Computed values

amorphous Si43Te32S25; r²SCAN with HSE06's shift (remark: a learned potential made the glass; this method failed a lab check: Tauc gap, between like materials); calculated band gap energy by the Tauc method 1.678 eV
(ZrO2)0.974(Lu2O3)0.026 glass; r²SCAN with HSE06's shift (remark: a learned potential made the glass); calculated band gap energy by the Tauc method 5.162 eV; refractive index at 633 nm 2.171